crystal; space group; case; functional; result
ordered In0.25Al0.75P0.75Sb0.25; Amm2; cell parameters taken from GaAl3P3Sb; M05-2X; theoretical band-gap energy 2.40 eV
Al2CuNi3; P3m1; -; PET-OMat-S (machine-learned potential); "second-order elastic constant C44 55.24 GPa; Poisson's ratio (Voigt–Reuss–Hill average) 0.329; longitudinal sound velocity v_l (polycrystalline) 5.678 km s⁻¹; S-wave velocity of the polycrystalline material 2.865 km s⁻¹; Debye characteristic temperature from elastic data 414.3 K"